According to PBEsol, Ba₂FeTe₃ (space group P6̄, #174) has a magnetic moment of 0.68 μB/atom. According to PBEsol, η-AuSn₄ (space group Ccce, #68) has a formation energy of -0.13 eV/atom. As measured, AuSn4 (η, PtSn4 type, Aea2) has a formation enthalpy of -39.5 kJ/mol. At the PBE level, MgAl2SiO6 (space group P-6m2) shows a formation energy of -2.49 eV/atom. According to SevenNet-0 (machine-learned potential), Co₂ZrSi₆ (space group I4/mmm, #139) (remark: without LO-TO splitting) has a highest zone-center phonon of 381 cm-1. According to PBE, TiPtGe (space group F4̄3m, #216) (in the unit cell of HfPtGe) has a mean distance to the nearest neighbour of 2.672 Å and a mean distance from the Ti site to its 4 nearest neighbours of 2.672 Å. At the PBEsol level, Al₄PAsSb₂ (space group P3m1, #156) shows a shear modulus (Hill average) of 32.51 GPa, a Young's modulus (Hill average) of 83.26 GPa, an elastic constant C11 of 110.4 GPa, an elastic constant C12 of 42.45 GPa and an elastic constant C13 of 33.17 GPa. According to PBEsol, PdSn (space group P63/mmc) has a lowest optical phonon at the zone centre (negative if imaginary) of 110.8 cm⁻¹. At the EAM (force field) level, Co₂PtNi₂ (space group R3m, #160) (ε_biax = +2.4% in the (112̄0) plane) shows an energy relative to the unstrained cell of 11.81 meV/atom and a mean in-plane stress, positive in tension of 6.583 GPa.